Computed values

At the DD-r²SCANH with spin-orbit coupling level, hexagonal KAgTe (P6$_3$/mmc) shows a DD-r²SCANH direct–fundamental gap difference E$_g$,dir − E$_g$ of 0.00 eV.
According to DD-r²SCANH with spin-orbit coupling, orthorhombic Li$_2$CdGeS$_4$ (Pmn2$_1$) has a DD-r²SCANH direct–fundamental gap difference E$_g$,dir − E$_g$ of 0.00 eV.
According to DD-r²SCANH, cubic K$_2$NiCl$_6$ (Fm$\bar{3}$m) has a DD-r²SCANH direct–fundamental gap difference E$_g$,dir − E$_g$ of 0.03 eV.
At the DD-r²SCANH with spin-orbit coupling level, RaAgSeF (Cmme) shows a DD-r²SCANH direct–fundamental gap difference E$_g$,dir − E$_g$ of 0.02 eV.
At the DD-r²SCANH level, low-cristobalite aluminium orthophosphate shows a DD-r²SCANH direct–fundamental gap difference E$_g$,dir − E$_g$ of 0.00 eV.
At the DD-r²SCANH with spin-orbit coupling level, tetragonal HfB$_2$O$_5$ (P4/nbm) shows a DD-r²SCANH direct–fundamental gap difference E$_g$,dir − E$_g$ of 0.00 eV.
At the DD-r²SCANH with spin-orbit coupling level, RbZn4P3 (P4/mmm) shows a DD-r²SCANH direct–fundamental gap difference E$_g$,dir − E$_g$ of 0.00 eV.
According to DD-r²SCANH, orthorhombic Ca$_2$(BH$_4$)$_3$Cl (C222$_1$) has a DD-r²SCANH direct–fundamental gap difference E$_g$,dir − E$_g$ of 0.00 eV.
According to DD-r²SCANH with spin-orbit coupling, tetragonal LiCuO (I4/mmm) has a DD-r²SCANH direct–fundamental gap difference E$_g$,dir − E$_g$ of 0.67 eV.
At the DD-r²SCANH with spin-orbit coupling level, rhombohedral Sr$_2$Cd$_2$P$_2$Te (R$\bar{3}$m) shows a DD-r²SCANH direct–fundamental gap difference E$_g$,dir − E$_g$ of 0.01 eV.
At the DD-r²SCANH with spin-orbit coupling level, monoclinic Al$_4$AsP$_3$ (Pm) shows a DD-r²SCANH direct–fundamental gap difference E$_g$,dir − E$_g$ of 0.03 eV.
At the DD-r²SCANH with spin-orbit coupling level, GaTaO4 (P21) shows a DD-r²SCANH direct–fundamental gap difference E$_g$,dir − E$_g$ of 0.04 eV.
At the DD-r²SCANH with spin-orbit coupling level, SrHf(BO3)2 (R-3) shows a DD-r²SCANH direct–fundamental gap difference E$_g$,dir − E$_g$ of 0.11 eV.
At the DD-r²SCANH with spin-orbit coupling level, orthorhombic Cs$_2$SnO$_2$Se (Cmcm) shows a DD-r²SCANH direct–fundamental gap difference E$_g$,dir − E$_g$ of 0.00 eV.
At the DD-r²SCANH with spin-orbit coupling level, rhombohedral Ca$_2$AsCl (R$\bar{3}$m) shows a DD-r²SCANH direct–fundamental gap difference E$_g$,dir − E$_g$ of 0.13 eV.
According to DD-r²SCANH with spin-orbit coupling, NbS2Br2 (C2/m) has a DD-r²SCANH direct–fundamental gap difference E$_g$,dir − E$_g$ of 0.01 eV.
At the DD-r²SCANH level, monoclinic Be$_5$(BF$_4$)$_2$F$_8$ (C2) shows a DD-r²SCANH direct–fundamental gap difference E$_g$,dir − E$_g$ of 0.02 eV.
According to DD-r²SCANH with spin-orbit coupling, Cs2NiTe2 (Immm) has a DD-r²SCANH direct–fundamental gap difference E$_g$,dir − E$_g$ of 0.69 eV.
According to DD-r²SCANH with spin-orbit coupling, tetragonal NaHfTaWO$_8$ (I$\bar{4}$) has a DD-r²SCANH direct–fundamental gap difference E$_g$,dir − E$_g$ of 0.03 eV.
At the DD-r²SCANH with spin-orbit coupling level, CsLiAu2 (Pmmn) shows a DD-r²SCANH direct–fundamental gap difference E$_g$,dir − E$_g$ of 0.36 eV.
According to DD-r²SCANH with spin-orbit coupling, trigonal KCu$_3$Se$_2$ (P$\bar{3}$m1) has a DD-r²SCANH direct–fundamental gap difference E$_g$,dir − E$_g$ of 0.32 eV.
At the DD-r²SCANH with spin-orbit coupling level, rhombohedral Rb$_3$AgC$_4$ (R$\bar{3}$m) shows a DD-r²SCANH direct–fundamental gap difference E$_g$,dir − E$_g$ of 0.15 eV.
At the DD-r²SCANH with spin-orbit coupling level, Li2AuF5 (C2/c) shows a DD-r²SCANH direct–fundamental gap difference E$_g$,dir − E$_g$ of 0.00 eV.
According to DD-r²SCANH with spin-orbit coupling, rhombohedral Sr$_2$Th$_3$Pa$_2$O$_{13}$ (R$\bar{3}$m) has a DD-r²SCANH direct–fundamental gap difference E$_g$,dir − E$_g$ of 0.02 eV.